GGA-PBEsol run on Cs2NpBr6 (space group Fm-3m) (remark: not the ground state) finished: theoretical energy gap between occupied and unoccupied states = 0.000 eV
SevenNet-0 (machine-learned potential) run on Cs2SnHgBr6 (space group R-3) finished: cell volume per atom = 38 Å³ per atom
LDA run on Zn3S2Te (space group Imm2) finished: mh* (harmonic average over directions) = 0.501 m0
HSE run on Ag6InSb (space group I4/mmm) finished: theoretical band-gap energy = 0.0 eV
GGA-PBEsol run on PtSbSe (space group P213) finished: average DOS within approximately ±0.4 eV of the Fermi level = 0.431 states/eV per atom
HSE06+D3 run on Al2Ga4Te3S3 (space group Cm) finished: mass density = 4.277 g/cm³, average nearest-neighbour interatomic distance = 2.427 Å, cell parameter a = 17.06 Å, lattice constant b = 3.843 Å, c-axis length = 10.08 Å, angle β between the conventional lattice vectors a and c = 107.5 °
HSE run on YNi5B2 (space group Immm) finished: average DOS within approximately ±0.4 eV of the Fermi level = 0.347 states/eV per atom
GGA-PBEsol run on Mg2Ru2Sn, (100) film, about 10 Å thick (on the ordered crystal's own axes), with Ag for the outermost Mg finished: E_vac − EF = 4.4 eV
MS-B86bl run on Zr3FeCu (space group C2/m), (110) slab, d_slab = 9.1 Å finished: theoretical band-gap energy = 0.0 eV
optB88-vdW run on Ba2GaSn6 (space group Fm-3m), (110) slab, d_slab = 14.4 Å finished: average DOS within approximately ±0.2 eV of the Fermi level = 0.413 states/eV per atom
MACE-MPA-0 (machine-learned potential) run on LaAg2CdIn (space group P4/mmm) (remark: doubtful: it relaxed to a cell whose proportions differ from the given one's by over 8%) finished: formation energy per atom = -0.2 eV/atom
LDA run on CdO (space group I4/m), (101) surface, 10.4 Å film (remark: doubtful: it includes the strain energy of another functional's geometry) finished: surface formation energy = 0.6 J m-2 [expt.: CdO (Fm-3m): mean surface energy = 0.5 J/m² (rough surface enthalpy from heat of dissolution of powder, heat of solution calorimetry)]
r²SCAN run on MnCo3PtNi3 (space group Pmm2), Cu_Co center (next to 4 Co, 2 Mn, 4 Ni and 2 Pt), 1/12 substitution finished: average DOS within approximately ±0.4 eV of the Fermi level = 0.804 states/eV per atom, spin polarization ratio near the Fermi energy = -60.79 %, net spin magnetic moment per cell = 45.77 μB, highest spin magnetic moment among all atomic sites = 3.611 μB
rMS-RPBEl run on Hf4C2SiGe (space group P-6m2) (remark: doubtful: it includes the strain energy of another functional's geometry) finished: formation energy per atom = -0.8 eV/atom
BLYP run on HfPd9Bi2 (space group P4/mmm), neutral Bi-on-Pd antisite (site 1 of 4), 24-atom cell finished: average DOS within approximately ±0.4 eV of the Fermi level = 0.694 states/eV per atom
GGA-PBEsol run on Ag5Cu3 (space group R3m) finished: theoretical band-gap energy = 0.0 eV
r²SCAN run on W2CrS4Se2 (space group P3m1), neutral Se-on-W antisite (site 2 of 2), 36-atom cell, from the pure elements (remark: doubtful: it includes the strain energy of another functional's geometry) finished: formation enthalpy = 7.0 eV
N12 run on La2Ir4CuGa3 (space group P-4m2), neutral Ga-on-Ir antisite (site 1 of 3), 30-atom cell, from the pure elements (remark: doubtful: it includes the strain energy of another functional's geometry) finished: formation enthalpy = 0.5 eV
LAK run on pyrite-type SiN2, Ge_Si center, 1/8 substitution (remark: doubtful: it includes the strain energy of another functional's geometry) finished: ΔE_sub = 2.5 eV
SevenNet-l3i5 (machine-learned potential) run on LaCu2F6 (space group C2/m) finished: formation energy per atom = -2.6 eV/atom
LDA run on Ga2BP3 (space group Cm), (010) surface, 10.9 Å film finished: theoretical band-gap energy = 0.2 eV
HSE run on Ba5Sr4 (space group I4/mmm), (100) surface, 21.5 Å film finished: E_vac − EF = 2.4 eV
SOGGA run on FeCo2 (space group C2/m), (001) surface, 15.8 Å film finished: average DOS within approximately ±0.2 eV of the Fermi level = 0.988 states/eV per atom, spin polarization ratio near the Fermi energy = -67.16 %, highest spin magnetic moment among all atomic sites = 2.617 μB
HSE run on potassium aurate (space group Cmcm), (100) slab, d_slab = 8.7 Å finished: theoretical band-gap energy = 2.9 eV